First-principles data

double perovskite TaCrSr$_{2}$O$_{6}$, no spin
functional: LDA+U
remark: doubtful: it includes the strain energy of another functional's geometry
energy referenced to the state obtained from a ferromagnetic (FM) initial guess: 3806 meV per Cr atom

ScLa$_{5}$Sb$_{6}$ (No. 12)
functional: PET-MAD-S 1.6 (machine-learned potential)
bulk modulus K: 49 GPa